1. breakdown of Mo(CO)₄ already adsorbed on molybdenum (321) into Mo(CO)₃* and CO*: RPBE//rev-vdW-DF2 energy barrier for the surface reaction from the adsorbed initial state 0.71 eV
2. breakdown of SiH₃SiH₂ already adsorbed on tungsten (110) into SiH₃* and SiH₂*: rev-vdW-DF2 (remark: this method missed its lab check; an adsorbate has partly split; the path may rise further; the barrier may be far too high, as the path may not begin at the reactant's lowest pose; only an estimate, as no saddle converged; further bonds break past the saddle) energy barrier for the surface reaction from the adsorbed initial state 2.18 eV
3. CH₃C(ads) → CH₂C(ads) + H(ads) on TiSi(210) (Si termination, b < c < a setting): rev-vdW-DF2 (remark: this method missed its lab check) energy barrier for the surface reaction from the adsorbed initial state 0.61 eV
4. Pt(PF₃)₃* → Pt(PF₃)₂* + PF₃* over the Si-terminated (011) facet of PtSi (b < a < c): optB88-vdW//rev-vdW-DF2 (remark: the same calculation in rev-vdW-DF2 missed its lab check) energy barrier for the surface reaction from the adsorbed initial state 0.34 eV